Calculations on a nanosheet of HfZrMoSe<sub>6</sub> with HSE06 (remark: doubtful: this k-mesh is coarse for a metal) yield a work function φ of 5.85 eV.
With vdW-DF, we obtain for a nanosheet of CoBi<sub>2</sub>Te<sub>4</sub> a work function φ of 4.06 eV.